{"compound": "CoNiSi4", "space_group": "Pmmn", "method": "r²SCAN", "atomic volume [Å³ per atom]": 12.6}
{"compound": "Pt5Ag6 (100)", "space_group": "C2/m", "system": "9.1 Å thick film", "method": "PET-OMAD-S (machine-learned potential)", "surface energy per unit area [J/m²]": 1.67}
{"compound": "TmPtSb", "space_group": "F-43m", "method": "SevenNet-0 (machine-learned potential)", "atomic volume [Å³ per atom]": 23.6}
{"compound": "tetragonal BiOBr", "space_group": "P4/nmm", "system": "2D sheet, 3L", "method": "r2SCAN+rVV10", "E_vac − E_CBM [eV]": 4.80}